DFT results

| crystal | space group | case | method | remark | result |
|---|---|---|---|---|---|
| reaction MeCpH* → (MeCp)* + H* on Si-terminated PtSi(011) (axes b < a < c) | - | MeCpH: 1-methylcyclopentadiene | optB88-vdW//rev-vdW-DF2 | the same calculation in rev-vdW-DF2 missed its lab check | E$_{TS}$ − E$_{IS}$, with the adsorbed reactant as initial state 1.28 eV; transition-state energy referenced to the vapor-phase reactant -0.90 eV |
| sixth transition state in the aqueous cleavage of the Si-N bond of Si(NH2)3-NHSi(OH)3 (a cluster model of silicon nitride) by water (helped by H3PO4) | - | 3 further explicit waters, etchant at 1 mol/L, associative path; at this point: Si-O breaks | B3LYP-D4/C-PCM | - | length of the Si–N bond to the leaving group 1.743 Å; modulus of the imaginary frequency ω$_{i}$ 99 cm⁻¹ |
| CCHCHCHCHC/Ir(111) | - | - | rev-vdW-DF2 | - | minimum bond length from adsorbed-species carbon to surface iridium 2.00 Å; longest C–C bond in the adsorbed species 1.50 Å |
| gaseous TaF5(NCMe)⁺ | - | doublet, rearranged, cation of: (acetonitrile)pentafluorotantalum | ωB97X-D3(BJ) | - | minimum Ta-F distance 1.809 Å; Ta–N interatomic distance 3.263 Å |
| the reaction RhCl(PF3)2* + Al* → Rh(PF3)2* + AlCl* on Rh(211) | - | - | harmonic transition-state theory on optB88-vdW//rev-vdW-DF2 | the same calculation in rev-vdW-DF2 missed its lab check on barriers; a bond is so stretched that an adsorbate may be little more than its pieces; the barrier may be far too high, as the path may not begin at the reactant's lowest pose; only an estimate, as no saddle converged | log10 of the forward rate constant in s⁻¹ at 200 °C, per site at unit coverages 8.8; log10 of the forward rate constant in s⁻¹ at 300 °C, per site at unit coverages 9.4; log10 of the forward rate constant in s⁻¹ at 400 °C, per site at unit coverages 9.9 |
| clean Ru(0001) | - | reaction HfCl4 → HfCl3* + Cl* at a full inhibitor layer of acetylacetone (enol) (bound by Hacac → C5H7O2* + ½ H2; 2.5 per nm²), less one molecule per cell,, 1.57 nm² surface unit cell | r2SCAN+rVV10 | - | d$_{TS}$(Hf–Cl), reacting atoms 3.09 Å; d$_{TS}$(Hf–Ru), reacting atoms 2.72 Å; d$_{TS}$(Cl–Ru), reacting atoms 3.38 Å |
| W(110), with half a layer of O in threefold hollows (2×1) | - | etch step *W + *OH + HF(g) → *W-F + H2O(g) (HF turning OH into H2O; once the site has reacted with 1 HF), surface unit cell of 1.13 nm² | transition-state theory on r2SCAN+rVV10 | not checked against measurements; the products lie above the transition state | log10 of the reaction rate per free site (s⁻¹) from the gas at 1 Torr and 600 °C 4.4; log10 of the kinetic constant in s⁻¹ for the adsorbed molecule passing over the barrier at 25 °C 7.4; log10 of the kinetic constant in s⁻¹ for the adsorbed molecule passing over the barrier at 250 °C 9.8; log10 of the kinetic constant in s⁻¹ for the adsorbed molecule passing over the barrier at 600 °C 11.2 |
| platinum dialuminide | Fm$\bar{3}$m, no. 225 | chlorine diffusing interstitially | RPBE on rescaled r2SCAN geometries | not checked against measurements; a lower, broken-up form of the interstitial isn't counted; an unconverged hop may be higher; the barrier differs much at the rougher settings that chose the path | E$_{m}$ (3D diffusion, without ZPE) 0.27 eV; E$_{m}$ for 3D diffusion (incl. r2SCAN ZPE) 0.27 eV |